{"compound": "Cs2NaVO4", "space_group": "P21/m", "system": "p-type conduction", "method": "HSE06+SOC", "remark": "The holes are so heavy that they may hop rather than move in bands, which the calculation assumes", "maximum PF/τ at room temperature [×10¹⁰ W/(m K² s)]": 15, "maximum PF/τ at 600 K [×10¹⁰ W/(m K² s)]": 17, "maximum PF/τ at 900 K [×10¹⁰ W/(m K² s)]": 15}
{"compound": "Cd2BeO3", "space_group": "Cmc21", "system": "T/K = 600", "method": "r²SCAN", "κL,a [W m-1 K-1]": 2.5, "κph ∥ b [W m-1 K-1]": 2.8, "lattice thermal conductivity along the c axis [W m-1 K-1]": 3.2}
{"compound": "Ag2Al2TeSe3", "space_group": "C2", "method": "r²SCAN+rVV10", "F_vib including zero-point energy at 50 K [meV/atom]": 29, "F_vib including zero-point energy at 100 K [meV/atom]": 23, "F_vib including zero-point energy at 200 K [meV/atom]": -2, "F_vib including zero-point energy at 298 K [meV/atom]": -37, "F_vib including zero-point energy at 600 K [meV/atom]": -188, "F_vib including zero-point energy at 1000 K [meV/atom]": -447}
{"compound": "WNiP", "space_group": "P-62m", "method": "PBEsol+SOC", "EPC constant λ": 0.76, "relative contribution of the three lowest phonon branches to λ [%]": 22, "SC transition temperature (Tc) [K]": 7.1, "superconducting critical temperature Tc (anisotropic calculation) [K]": 7.9, "superconducting transition temperature from the McMillan formula [K]": 7.8, "Tc^AD [K]": 8.1}
{"compound": "BaP", "space_group": "P-62m", "method": "r²SCAN+rVV10 and r²SCAN", "elastic modulus c11 [GPa]": 62.6, "elastic modulus c12 [GPa]": 31.9, "elastic modulus c13 [GPa]": 29.0, "elastic modulus c33 [GPa]": 65.8, "elastic modulus c44 [GPa]": 23.5}
{"compound": "TmPdIn", "space_group": "P-62m", "method": "r²SCAN", "bulk resistivity at room temperature [uOhm cm]": 45.0}
{"compound": "ErCo(CN)6", "space_group": "P63/mmc", "method": "r²SCAN", "Er-projected ⟨ωph⟩ [cm⁻¹]": 138, "Co-projected ⟨ωph⟩ [cm⁻¹]": 359, "C-projected ⟨ωph⟩ [cm⁻¹]": 747, "N-projected ⟨ωph⟩ [cm⁻¹]": 550}
{"compound": "RbSb2(PO4)(SO4)2", "space_group": "P-1", "system": "electron carriers", "method": "r²SCAN+SOC", "S at carrier concentration 1e+18 cm⁻³ and T = 300 K [μV/K]": -602, "S at carrier concentration 1e+19 cm⁻³ and T = 300 K [μV/K]": -404, "S at carrier concentration 1e+20 cm⁻³ and T = 300 K [μV/K]": -209, "S at carrier concentration 1e+21 cm⁻³ and T = 300 K [μV/K]": -57}